According to OFR2, InGa₂P₂Sb (space group Cm) (remark: doubtful: it includes the strain energy of another functional's geometry) has a heat of formation of -0.2 eV atom⁻¹.

According to SCAN, calcium peroxide (space group Immm) (biaxial ε∥ = -1.5%, (100) plane) has a strain-induced change in total energy of 3.921 meV atom⁻¹ and an average in-plane stress (tensile positive) of -2.846 GPa.

At the DFT-PBEsol level, ordered Ba₀.₂₅Ca₀.₇₅Te (space group P4/mmm) shows a bulk modulus of 37 GPa.

According to DFT-PBEsol, CGe₂Si₅ (space group I-42m) (remark: without LO-TO splitting) has a highest phonon wavenumber at q = 0 (without LO–TO splitting) of 666 cm-1.